{"formula": "Rb2MgH2F2", "sg": "I4/mmm", "xc": "DFT-r2SCAN", "valence-band hole effective mass within the ab plane [m0]": 1.1}
{"formula": "NbZr2Mg3N6", "sg": "#12", "xc": "DFT-r2SCAN", "Nb NQCC (absolute value) [MHz]": 23.8, "highest Nb NQR frequency [MHz]": 3.94}
{"formula": "CuNa2SbS3", "sg": "#14", "xc": "DFT-r2SCAN", "volume per atom [Å³ per atom]": 22}
{"formula": "CoZnRbCs5O5", "sg": "#8", "xc": "r2SCAN+U+rVV10", "m(Co) [Bohr magnetons]": 2.35}
{"formula": "Pd5Ba", "sg": "#191", "xc": "DFT-r2SCAN", "reflectance at 450 nm [%]": 55, "reflectance at 550 nm [%]": 53, "reflectance at 633 nm [%]": 60, "reflectance at 650 nm [%]": 61}
{"formula": "MgTlLiF6", "sg": "#102", "xc": "DFT-HSE06", "calculated VBM–CBM gap [eV]": 5.4}
{"formula": "C20H18N4O4", "sg": "#2", "xc": "r2SCAN+rVV10", "E_form [eV atom⁻¹]": -0.2}
{"formula": "SnRh4As3", "sg": "#6", "xc": "DFT-r2SCAN", "lightness (L*)": 76, "CIELAB a* (+ red, − green)": 0.00, "b*": 3, "CIELAB chroma": 3}
{"formula": "BaLa2In3", "sg": "P4/mmm", "xc": "DFT-r2SCAN", "interband imaginary permittivity ε″ at 0.5 eV": 23, "interband imaginary permittivity ε″ at 0.75 eV": 39, "interband imaginary permittivity ε″ at 1 eV": 37, "interband imaginary permittivity ε″ at 1.25 eV": 33, "interband imaginary permittivity ε″ at 1.5 eV": 28, "interband imaginary permittivity ε″ at 2 eV": 22}
{"formula": "Mg2RaAs2", "sg": "#164", "xc": "r2SCAN+rVV10", "electron effective mass for density of states calculations [m0]": 1.2, "effective conduction band density of states (300 K) [cm^-3]": 3.2e+19, "energy separation to the next conduction band [eV]": 1.72, "effective mass of a hole (m*h) [m0]": 0.67, "density-of-states mass md* for holes [m0]": 1.5, "NV (300 K) [cm^-3]": 4.8e+19}
{"formula": "LuSrGe4N7", "sg": "#186", "xc": "r2SCAN shifted to the HSE06 gap", "n∞": 2.24, "high-frequency dielectric constant ε∞": 5.01, "n(589 nm)": 2.31, "static electronic birefringence": 0.018, "birefringence (λ = 589 nm)": 0.023, "νd": 25}
{"formula": "NiTi6C4", "sg": "#63", "xc": "DFT-r2SCAN", "Fermi-level density of states [per eV per atom]": 0.31}
{"formula": "Ga4RhMg3", "sg": "#12", "xc": "DFT-r2SCAN", "reflectance at 450 nm [%]": 60, "reflectance at 550 nm [%]": 62, "reflectance at 633 nm [%]": 64, "reflectance at 650 nm [%]": 64}
{"formula": "Mn8Nb3Sc", "sg": "#8", "xc": "DFT-r2SCAN", "Fermi-level density of states [per eV per atom]": 0.70}
{"formula": "ScI2", "sg": "#186", "xc": "r2SCAN+rVV10", "interband imaginary permittivity ε″ at 0.5 eV": 2.8, "interband imaginary permittivity ε″ at 0.75 eV": 0.84, "interband imaginary permittivity ε″ at 1 eV": 0.43, "interband imaginary permittivity ε″ at 1.25 eV": 0.35, "interband imaginary permittivity ε″ at 1.5 eV": 0.61, "interband imaginary permittivity ε″ at 2 eV": 0.27}
{"formula": "Pd2Mg3La", "sg": "#191", "xc": "DFT-r2SCAN", "La 5d PDOS at EF (states/eV/La atom)": 1.37, "La 4f PDOS at EF (states/eV/La atom)": 0.088, "Pd 4d PDOS at EF (states/eV/Pd atom)": 0.14}
{"formula": "Cd3(BO3)2", "sg": "Pnnm", "xc": "DFT-r2SCAN", "single-crystal elastic constant C44 [GPa]": 24.8, "single-crystal elastic constant C55 [GPa]": 46.4, "single-crystal elastic constant C66 [GPa]": 40.7}
{"formula": "Ra3Sc2S6", "sg": "I4/mmm", "xc": "r2SCAN+rVV10", "Sc–S nearest-neighbor distance [Å]": 2.40, "Ra–S nearest-neighbor distance [Å]": 3.23}
{"formula": "C16H20N10O8Zn", "sg": "#2", "xc": "r2SCAN+rVV10", "calculated direct gap Eg^dir [eV]": 3.57}
{"formula": "Mo2Fe3Ni", "sg": "P63/mmc", "xc": "DFT-r2SCAN", "bare plasma frequency ωpl [eV]": 2.64, "vF,rms [×10⁵ m/s]": 1.78, "ρ0 × λ [×10⁻¹⁶ Ω m²]": 13.7, "minimum plasma frequency [eV]": 2.11, "largest intraband plasma frequency [eV]": 2.87, "ρλ along the most favorable axis [×10⁻¹⁶ Ω m²]": 12.0}
{"formula": "Rh2SbAs", "sg": "Pmn21", "xc": "DFT-HSE06", "calculated VBM–CBM gap [eV]": 0.0}
{"formula": "Au5Ag2Ba5", "sg": "#12", "xc": "DFT-r2SCAN", "E_form [eV atom⁻¹]": -0.6}
{"formula": "Ba2HTeO6", "sg": "#1", "xc": "DFT-r2SCAN", "H–O nearest-neighbor distance [Å]": 1.00, "Te–O nearest-neighbor distance [Å]": 1.89, "Ba–O nearest-neighbor distance [Å]": 2.69}
{"formula": "Ga6RuCo5", "sg": "#65", "xc": "DFT-r2SCAN", "Co 3d PDOS at EF (states/eV/Co atom)": 0.29, "Ru 4d PDOS at EF (states/eV/Ru atom)": 0.29, "Ga 4s PDOS at EF (states/eV/Ga atom)": 0.006, "Ga 4p PDOS at EF (states/eV/Ga atom)": 0.081}
{"formula": "Mg6Ag5Al", "sg": "Immm", "xc": "DFT-r2SCAN", "average Bader volume of Mg [Å3]": 6.3, "average Bader volume of Ag [Å3]": 30.2, "average Bader volume of Al [Å3]": 29.3}
{"formula": "ZnLa2Si2", "sg": "#12", "xc": "DFT-r2SCAN", "closest Si–Si contact distance [Å]": 2.36, "Zn–Si nearest-neighbor distance [Å]": 2.46, "La–Si nearest-neighbor distance [Å]": 3.12, "La–Zn nearest-neighbor distance [Å]": 3.15}
{"formula": "C18H16N6", "sg": "P21/c", "xc": "DFT-r2SCAN", "r2SCAN band gap without spin-orbit coupling [eV]": 3.29}
{"formula": "AgRh4La2Sb3", "sg": "#115", "xc": "DFT-r2SCAN", "Rh–Sb nearest-neighbor distance [Å]": 2.53, "Rh–Ag nearest-neighbor distance [Å]": 2.67, "La–Rh nearest-neighbor distance [Å]": 3.31}
{"formula": "AuPtSr4", "sg": "#123", "xc": "DFT-r2SCAN", "λ_dip (reflectance) [nm]": 390, "reflectivity at the bottom of the spectral dip [%]": 19}
{"formula": "PtK2FrO2", "sg": "#58", "xc": "DFT-r2SCAN", "volume per atom [Å³ per atom]": 25}
{"formula": "Cs3VO8C", "sg": "#8", "xc": "DFT-r2SCAN", "electric field gradient Vzz at V [×10²¹ V/m²]": 4.72, "EFG asymmetry parameter η at the V site": 0.48, "V NQCC (absolute value) [MHz]": 5.94, "highest V NQR frequency [MHz]": 1.24, "electric field gradient Vzz at C [×10²¹ V/m²]": 2.79, "EFG asymmetry parameter η at the C site": 0.44}
{"formula": "Nb2LaFr3O8", "sg": "#164", "xc": "DFT-r2SCAN", "volume per atom [Å³ per atom]": 22}